First-principles data

* Al4Sb3As in P-43m, Fe interstitial, an ordered alloy: r2SCAN+rVV10 Bader charge of the Fe atom in charge state +1 0.32 e, Bader charge of the Fe atom in charge state 0 0.02 e
* Si-H bond oxidation of Si(OH)3-H by H2O2 together with F⁻ in water, 3 further explicit waters, etchant at 1 mol/L, its parts already together, multistep oxidation: ωB97M-V/C-PCM//B3LYP-D4 (remark: this method missed its lab check; the change with temperature is unreliable; probably too high, as this functional overestimates saddles with a long O-O bond) log10 of the Eyring rate constant per bond (s⁻¹) at 80 °C and 1 M preassociated etchant -2.4
* RhAl in Pm-3m, He migration by the interstitial mechanism: PBEsol on rescaled r2SCAN geometries (remark: not checked against measurements) E_m (3D diffusion, without ZPE) 0.43 eV, E_m for 3D diffusion (incl. r2SCAN ZPE) 0.37 eV
* gaseous GeH2(SMe2), name: (dimethyl sulfide)dihydridogermanium: G0W0@ωB97X-D3(BJ)//ωB97X-D3(BJ) BE of occupied level 1 (levels counted from the highest, degeneracies grouped) 7.9 eV, BE of occupied level 2 (levels counted from the highest, degeneracies grouped) 10.2 eV, BE of occupied level 3 (levels counted from the highest, degeneracies grouped) 10.5 eV, BE of occupied level 4 (levels counted from the highest, degeneracies grouped) 12.5 eV, BE of occupied level 5 (levels counted from the highest, degeneracies grouped) 13.7 eV, BE of occupied level 6 (levels counted from the highest, degeneracies grouped) 15.2 eV
* monoclinic HfO2, substitutional C on the O site paired with substitutional Mg on the Hf site, charge 0, spin 1, on the O site with 3 Hf at a mean 2.08 Å, about C1 symmetry, nucleus: Mg with 6 O at 1.99 to 2.31 Å and 1 C at 2.36 Å, part of the defect, 2.36 Å from the atom with the most spin: HSE (remark: the ground state is unsure; the sign means little, as η is near 1) magnesium-25 quadrupole coupling constant eQV_zz/h 4.04 MHz, EFG asymmetry parameter η 0.91
* gas-phase dissociative electron attachment e⁻ + TeMe(NiPr2) → Te(NiPr2) + CH3⁻: B2GP-PLYP-D3(BJ)//ωB97X-D3(BJ) (remark: not checked against measurements) thermodynamic threshold (T = 0 K) 1.99 eV
* clean (0001) face of Al2O3 in the alpha phase, N atom (bonded to 2 C and Ta, and to Al of the surface; N-C 1.49 Å, N-Ta 2.22 Å, N-surface Al 1.99 Å) of intact adsorbed Ta(NMe2)5, coverage 0.73 per nm²: PBEsol ΔSCF on r2SCAN+rVV10 geometries (remark: its lab check passed, but had no case like this; partly dissociated, with a bond stretched by over 18%; at best metastable, as a reacted form is lower) N 1s BE (vs. E_vac of the adsorbate-free surface, one-point calibration to experiment) 404.41 eV
* Re diffusion along the Σ11 symmetric tilt grain boundary of fcc Rh with boundary plane (113) and tilt axis [1-10]: RPBE (remark: the same calculation in r2SCAN missed its lab check; not relaxed in its magnetic state) ΔE for moving the solute from its most stable bulk Rh site to the segregation site (negative = downhill) -0.01 eV
* a single Zr adatom on Au(111): r2SCAN+rVV10 (remark: the adatom is metastable, as it's lower once it enters or rearranges the surface) adatom–surface-atom exchange energy -2.326 eV
* GaP in F-43m, P PKA, bonded to 4 Ga, 144-atom cell at 0 K, kicked along [0.17 -1 0.01], 48° from pointing at a bonded neighbour, on a line that passes 1.6 Å from the Ga atom 4.2 Å ahead: r2SCAN molecular dynamics (remark: not checked against measurements; from the kinematics of one head-on collision with a free atom) threshold H ion energy for any lasting displacement damage 134 eV, threshold He ion energy for any lasting displacement damage 40.5 eV, threshold B ion energy for any lasting displacement damage 21.4 eV, threshold F ion energy for any lasting displacement damage 17.4 eV, threshold Ar ion energy for any lasting displacement damage 16.7 eV, threshold As ion energy for any lasting displacement damage 19.8 eV
* 4H-SiC, substitutional B on the C site paired with substitutional vanadium on the Si site, 4H polytype, charge -1, spin 1/2, on the quasi-cubic site of C and the quasi-cubic site of Si, about Cs symmetry, nucleus: C with 3 Si at 1.85 to 1.87 Å and 1 V at 1.97 Å, 1.97 Å from the atom with the most spin: HSE (remark: a mean over unlike nuclei or directions; sensitive to the k-mesh) ¹³C hyperfine tensor eigenvalue with the smallest absolute value -18.1 MHz, principal ¹³C hyperfine coupling constant of intermediate magnitude -18.7 MHz, ¹³C hyperfine tensor eigenvalue with the largest absolute value -21.1 MHz, core polarisation term of the ¹³C isotropic HFCC 3.34 MHz
* amorphous HfO2 with one added Ag atom, Fermi level at mid-gap: HSE06 on r2SCAN geometries (remark: not checked against measurements; a learned potential made the glass) charge state with the lowest formation energy 1 e
* gaseous Ru(CO)4(py)⁺, doublet, cation of: tetracarbonyl(pyridine)ruthenium: ωB97X-D3(BJ) highest Hirshfeld spin density on any one CO ligand 0.09, Hirshfeld spin density on the pyridine ligand 0.05
* orthorhombic Hf0.5Zr0.5O2 film between (001)-oriented tungsten electrodes, Hf atom (bonded to 5 O at 2.10 to 2.23 Å, 1 F at 2.17 Å and 1 W at 3.74 Å; bonded to the added F; 2.6 Å into the orthorhombic Hf0.5Zr0.5O2 from the electrode's outer plane that the polarization points towards) at F on O's site (2.1 Å into the orthorhombic Hf0.5Zr0.5O2 from the electrode's outer plane that the polarization points towards) in a stack: r2SCAN ΔSCF (remark: atoms' shifts narrowly missed their lab check; one small model of the interface; a final state screened by an electron from the metal, up to 1 eV under the poorly screened one; the oxide's binding energies are probably too high) Hf 4f binding energy relative to gas-phase HfF4 (solid referenced to the Fermi level, gas to the vacuum level) -8.81 eV
* rutile GeO2, oxygen monovacancy (V_O), neutral, 1e20 defects/cm³: HSE06 (partly with r2SCAN force constants) + T-matrix and Boltzmann transport (remark: the same calculation in r2SCAN missed its lab check; a lower structure may have been missed; this charge state may not be the stable one) defect contribution to the mean phonon scattering rate at 1.5 THz 1.3 ns⁻¹, defect contribution to the mean phonon scattering rate at 2 THz 5.7 ns⁻¹, defect contribution to the mean phonon scattering rate at 3 THz 150 ns⁻¹, defect contribution to the mean phonon scattering rate at 4 THz 88 ns⁻¹, defect contribution to the mean phonon scattering rate at 6 THz 62 ns⁻¹, defect contribution to the mean phonon scattering rate at 8 THz 58 ns⁻¹
* amorphous In-Ga-Zn oxide (In:Ga:Zn = 3:1:2), O atom (bonded to 2 In and 2 Zn; 2.80 Å from the defect) at interstitial H (charge +1; as a hydroxyl; nearest metals Zn at 2.5 Å, In at 2.5 Å, In at 2.8 Å, In at 2.9 Å and Ga at 2.9 Å): HSE06 on r2SCAN geometries (remark: such values missed their lab check; a learned potential made the glass) oxygen-17 quadrupolar coupling C_Q 2.51 MHz
* reaction H2* → 2 H* on Al-terminated γ-TiAl(110) precovered with 11.0 Cl per nm², 1.37 nm² cell: harmonic transition-state theory on rev-vdW-DF2 (remark: this method missed its lab check on clean surfaces' barriers; the layer has a lower arrangement that the search missed; the barrier may be too high, as the path starts above the reactants' lowest state; the surface itself rearranges; counts from the reactant's rearranged layer; the top may be too high, as its layer is in a higher form than the reactant's; may include a further rebuilding of the surface; the layer is metastable; the saddle is mainly another motion than the bond's breaking) log₁₀ of the reaction probability per gas-surface collision at 300 °C, without blocking by the layer -15.5
* adsorbed SiH3CH3 on CoSi(100) (mixed Co/Si termination, 13.7 Si/nm² preadsorbed), 1.17 nm² cell: rev-vdW-DF2 net charge of the adsorbed species by Bader analysis -0.05 e, ΔWF on adsorption -0.05 eV, harmonic ν_max of the adsorbate 3021 cm-1
* α-cristobalite SiO2(101) with 4.9 Q³ silanols/nm², C atom (bonded to H, 2 C and Sc; C-C 1.42 to 1.43 Å, C-Sc 2.44 Å) of intact adsorbed Sc(MeCp)3, coverage 0.61 per nm²: HSE06 ΔSCF on r2SCAN+rVV10 geometries (remark: its lab check passed, but had no case like this; partly dissociated, with a bond stretched by over 18%) C 1s BE (vs. E_vac of the adsorbate-free surface, one-point calibration to experiment) 288.35 eV
* Mo/Si-terminated tetragonal MoSi2(110) with one Mo atom at 4.6 Å depth replaced by In: BEEF-vdW on rescaled rev-vdW-DF2 geometries (remark: the same calculation in rev-vdW-DF2 missed its lab check on pure metals) substitutional impurity formation energy (μ_In set by gaseous InH3 minus 3/2 H2, μ_Mo by bulk solid Mo) 3.25 eV
* La,V-codoped polar orthorhombic HfO2 (Pca2₁) with 9.38% La and 9.38% V on the cation sites, stress-free, one quasi-random Hf26La3V3O64 cell: r2SCAN+rVV10 (remark: the polar phase is strongly distorted) average Born effective charge of La 4.32 e, average Born effective charge of Hf 5.28 e, average Born effective charge of V 5.20 e, average Born effective charge of O -2.59 e
* bare TiN(100) surface, ordered monolayer of C6H6O (R-OH → RO* + ½ H2, R = phenyl): r2SCAN+rVV10 on rev-vdW-DF2 geometries (remark: not checked against measurements; a small difference, which magnifies errors) ΔE per added molecule (3.74 → 4.48 molecules/nm², ΔE < 0 favorable) -1.6 eV
* Ge–O bond-breaking reaction in the etching of SiGe oxide by aqueous HF with H3O⁺, modeled by the Ge(OH)F2-OSiH3 cluster, 3 further explicit waters, etchant at 1 mol/L, its parts already together, associative path: r2SCAN-D4/SMD//B3LYP-D4 (remark: this method missed its lab check; the change with temperature is unreliable) log10 of the Eyring rate constant per bond (s⁻¹) at 80 °C and 1 M preassociated etchant 6.5
* reaction Al(EtCp)Cl2* → Al(EtCp)Cl* + Cl* on Al/Ru-terminated RuAl(110): rev-vdW-DF2 breaking Al-Cl bond distance at the TS 2.77 Å, TS imaginary mode frequency with a frozen slab (absolute value) 97 cm-1, Bader charge on the adsorbate in the transition state (net) -0.44 e, zero-point vibrational energy correction to the forward reaction barrier -0.02 eV
* the gas-phase ion-pair formation e⁻ + MoF5(hmds) → MoF5⁻ + hmds⁺ (rearranged) + e⁻, hmds: bis(trimethylsilyl)amido: r2SCAN-D4//ωB97X-D3(BJ) (remark: not checked against measurements) thermodynamic threshold (T = 0 K) 5.56 eV
* Al,Ta-codoped polar orthorhombic HfO2 (Pca2₁) with 6.25% Al and 6.25% Ta on the cation sites, (001) film at 0% biaxial strain, one quasi-random Hf28Al2Ta2O64 cell, uniform polarization reversal with oxygen crossing the cation planes, through Pbcm: r²SCAN (remark: the same calculation in r2SCAN+rVV10 missed its lab check; real films switch at far lower fields) intrinsic coercive field from the maximum slope of the switching path, forward 17.8 MV/cm, intrinsic switching field from the maximum slope of the energy path, backward 17.6 MV/cm
* OH adsorbed on Mo(321) precovered with 1.8 acac per nm², 1.67 nm² cell, acac: acetylacetonate: rev-vdW-DF2 (remark: this method missed its lab check on clean surfaces; the layer has a lower arrangement that the search missed; the clean surface's cell may differ in width) shift in adsorption energy vs. the clean surface (positive if weaker) 0.02 eV
* AlMe2(OiPr) adsorbed on Ge(100)-(2×1), with one Cl on each dimer atom, coverage 0.78 per nm², intact: RPBE-D3//r2SCAN+rVV10 (remark: not checked against measurements; counts from the monomer, though the vapour can be largely dimers; at best metastable, as a reacted form is lower in r2SCAN+rVV10) adsorption energy, negative when adsorption is favourable -0.40 eV
* Si vacancy near the interface of a HfO2/SiO2 stack on Si(001), 3.0 Å into the Si from interface 1, the upper (001) face of Si against SiO2, at a site bonded to 4 Si: HSE (remark: one site in one model; a nearby site is lower; a lower state of another sort isn't counted; not converged with the cell's size; this method missed its lab check; includes rebonding) ε_vert(-1→-2) − E_V(Si) 1.21 eV, Franck-Condon relaxation energy in charge state -2 after the vertical transition from -1 0.26 eV, ε_vert(-2→-1) − E_V(Si) 0.61 eV, Franck-Condon relaxation energy in charge state -1 after the vertical transition from -2 0.34 eV, offset ΔQ of the potential energy minima in the configuration coordinate diagram, -1/-2 7.1 amu^½ Å
* zinc-blende InP in F-43m, antisite In on the P sublattice, charge +3, spin 1/2, about Cs symmetry, nucleus: In with 4 P at 2.54 to 2.57 Å, 6.52 Å from the atom with the most spin, mean of 2 alike: PBEsol on HSE06 geometries (remark: this charge is never the stable one) integrated spin magnetization in the atom's Voronoi volume 0.009 electrons
* ZnO(0001) (wurtzite, hydroxylated, 5.6 bridging OH/nm²), O atom (bonded to C, and to Zn of the surface; accepting an H bond from O) of intact adsorbed HCOOH, coverage 0.92 per nm²: r2SCAN ΔSCF on r2SCAN+rVV10 geometries (remark: not checked against measurements; the slab has an unscreened polarization field; at best metastable, as a reacted form is lower; a bond of the surface opens) O 1s core-level shift (CLS) from the line of O bound to C in gas-phase HCOOH -4.48 eV, O 1s binding-energy shift excluding final-state relaxation, relative to O bound to C in gaseous HCOOH -2.37 eV, final-state term of ΔBE(O 1s) vs. gas-phase HCOOH (reference O bonded to C) -2.11 eV
* O vacancy in amorphous In-Ga-Sn-Zn oxide (In:Ga:Sn:Zn = 2:1:1:2), mean over sites: HSE (remark: a learned potential made the glass; not checked against measurements) E_m,min for one vacancy hop, q = +2 0.59 eV